crystal  symmetry  case  functional  result
tetragonal Ca2ScO3F  P4/nmm, No. 129  -  PBEsol  lowest optical phonon at the zone centre (negative if imaginary) -120.0 cm⁻¹
trigonal Sr3Ag2Zn2Sb4  P-3m1, No. 164  +2.25% shear strain between [1-100] and [0001]  HSE06  density of states within about 0.4 eV of the Fermi level 0.036 states/eV per atom
rhombohedral B2Al5As4Sb3  R3m, No. 160  -  vdW-DF2  calculated band gap 0.00 eV
tetragonal HgF  I4/mmm, No. 139  -  HLE17  mean electron effective mass 0.42 m_e